Calculated properties

Crystal & Case & Theory & Remark & Result \\
\hline
W solute atom in the Σ9 (221)/[1-10] symmetric tilt GB of face-centred cubic Rh & on a Rh site at a distance of 2.4 Å from the grain boundary plane, 1 solute atom per 0.87 nm² of boundary & r2SCAN meta-GGA & this method missed its lab check & segregation energy relative to a substitutional site in bulk Rh (negative = favorable segregation) 0.26 eV \\
Cl at the coincidence interface of Rh(111) with β-Si3N4(0001) & most stable interstitial site, one solute atom per 1.56 nm², matched at 25:3 surface cells, rotated by 30°, Si3N4 strained by 2% and 2% & r2SCAN meta-GGA & not checked against measurements; an idealized interface, with no sites tried inside the Si3N4 & segregation energy relative to a substitutional site in bulk Rh (negative = favorable segregation) -1.58 eV \\
Co segregant at the Ti-terminated Rh(111)/TiN(111) coincidence interface & most compressed Rh site, solute density 1/1.00 nm⁻², coincidence cell 16:13, twist 13.9°, ε(TiN) = -0.4%, -0.4% & r2SCAN meta-GGA & not checked against measurements; an idealized interface, with no sites tried inside the TiN & segregation energy relative to a substitutional site in bulk Rh (negative = favorable segregation) -0.02 eV \\
Cu at the coincidence heterointerface of Rh(111) on Si-terminated 3C-SiC(111) & Γ = 1/0.75 atoms/nm², 4:3 interface supercell, twisted by 30°, SiC lattice strained 0.7% and 0.7% & r2SCAN meta-GGA & not checked against measurements; an idealized interface, with no sites tried inside the SiC & minimum segregation energy over all sites, relative to a substitutional site in bulk Rh (negative if bound) -0.24 eV \\
Sn at the coincidence interface of Rh(111) with Al-terminated α-Al2O3(0001) & substituting on the most compressed Rh site, one solute atom per 0.75 nm², matched at 3:1 surface cells, rotated by 30°, Al2O3 strained by -2.2% and -2.2% & r2SCAN meta-GGA & not checked against measurements; an idealized interface, with no sites tried inside the Al2O3; the cell's two interfaces act on each other across the thin layer; a lower structure may exist; a lower, rearranged form isn't counted; the host has moments that may be an artifact & segregation energy relative to a substitutional site in bulk Rh (negative = favorable segregation) -0.08 eV \\
F segregant at the N-terminated Rh(111)/WC-type TaN(0001) coincidence interface & Γ = 1/1.00 atoms/nm², 16:13 interface supercell, twisted by 13.9°, TaN lattice strained 1.5% and 1.5% & r2SCAN meta-GGA & not checked against measurements; an idealized interface, with no sites tried inside the TaN & minimum segregation energy over all sites, relative to a substitutional site in bulk Rh (negative if bound) -1.80 eV \\